Calculated properties

We ran r²SCAN on AlZn₃Ba₂ in P-6m2 and found that its atomic volume is 29.1 A^3/atom.